{"formula": "amorphous In-Ga-Zn-O (In:Ga:Zn = 3:1:2)", "case": "O atom (bonded to 1 Ga and 3 Zn; 3.00 Å from the defect) at an O vacancy (charge +2; the missing O was bonded to 1 In, 1 Ga and 2 Zn; nearest metals Ga at 1.9 Å, In at 2.4 Å, Zn at 2.4 Å, Zn at 2.9 Å and Zn at 3.0 Å)", "xc": "LAK on r2SCAN geometries", "remark": "such values missed their lab check; a learned potential made the glass; includes a lasting rearrangement of the glass", "¹⁷O NMR quadrupolar coupling parameter C_Q [MHz]": 3.51}
{"formula": "a-InGaZnO4 cooled at a rate of 3 × 10¹² K/s", "case": "O atom (bonded to 1 In, 1 Ga and 1 Zn at 1.83 to 2.02 Å), defect-free quenched configuration #5", "xc": "r2SCAN with semicore states", "remark": "such values missed their lab check; a learned potential made the glass", "¹⁷O NMR quadrupolar coupling parameter C_Q [MHz]": 5.22}
{"formula": "amorphous In-Ga-Zn-O (In:Ga:Zn = 2:1:1)", "case": "O atom (bonded to 2 Ga and 2 Zn; 2.38 Å from the defect) at an O vacancy (charge 0; the missing O was bonded to 2 In, 1 Ga and 1 Zn; nearest metals Ga at 1.7 Å, In at 2.0 Å, In at 2.2 Å, Zn at 2.2 Å and Zn at 3.1 Å)", "xc": "LAK on r2SCAN geometries", "remark": "such values missed their lab check; a learned potential made the glass; it may ionize in a larger cell", "¹⁷O NMR quadrupolar coupling parameter C_Q [MHz]": 2.34}
{"formula": "amorphous In-Ga-Zn oxide (In:Ga:Zn = 1:4:1)", "case": "O atom (bonded to 1 In and 2 Ga at 1.83 to 2.15 Å), defect-free, quenched sample 2", "xc": "HSE06 on r2SCAN geometries", "remark": "such values missed their lab check; a learned potential made the glass", "¹⁷O NMR quadrupolar coupling parameter C_Q [MHz]": 5.11}
{"formula": "amorphous In-Ga-Zn oxide (In:Ga:Zn = 4:2:3)", "case": "O atom (bonded to 2 In, 1 Ga and 1 Zn; 3.50 Å from the defect) at an O vacancy holding one H (charge -1; as H on metal; the missing O was bonded to 1 In, 1 Ga and 1 Zn; nearest metals Zn at 1.8 Å, In at 1.8 Å, In at 2.8 Å, In at 2.9 Å and Ga at 3.1 Å)", "xc": "LAK on r2SCAN geometries", "remark": "such values missed their lab check; a learned potential made the glass; metals trap two of the electrons, and in HSE06 such forms are almost never as stable as charge +1", "¹⁷O NMR quadrupolar coupling parameter C_Q [MHz]": 3.05}
{"formula": "amorphous Ga-Zn-O with Ga:Zn = 1:1", "case": "O atom (bonded to 3 Ga and 1 Zn at 1.96 to 2.09 Å), defect-free quenched configuration #2", "xc": "LAK on r2SCAN geometries", "remark": "such values missed their lab check; a learned potential made the glass", "¹⁷O NMR quadrupolar coupling parameter C_Q [MHz]": 2.14}
{"formula": "amorphous In-Ga-Zn-O (In:Ga:Zn = 5:1:3)", "case": "O atom (bonded to 3 In and 1 Zn; 3.40 Å from the defect) at an O vacancy holding one H (charge -1; as H on metal; the missing O was bonded to 1 Ga and 2 Zn; nearest metals In at 1.6 Å, In at 1.8 Å, Zn at 1.9 Å, Zn at 3.5 Å and In at 3.6 Å)", "xc": "r²SCAN", "remark": "such values missed their lab check; a learned potential made the glass; it may ionize in a larger cell; metals trap two of the electrons, and in HSE06 such forms are almost never as stable as charge +1", "¹⁷O NMR quadrupolar coupling parameter C_Q [MHz]": 1.77, "EFG asymmetry parameter η": 0.14}
{"formula": "amorphous In-Ga-Zn-O (In:Ga:Zn = 1:3:2)", "case": "O atom (bonded to 3 Ga; 2.64 Å from the defect) at interstitial H (charge +1; as a hydroxyl; nearest metals Ga at 2.3 Å, Zn at 2.4 Å, Zn at 2.7 Å, Zn at 2.7 Å and Ga at 3.2 Å)", "xc": "LAK on r2SCAN geometries", "remark": "such values missed their lab check; a learned potential made the glass", "¹⁷O NMR quadrupolar coupling parameter C_Q [MHz]": 5.55}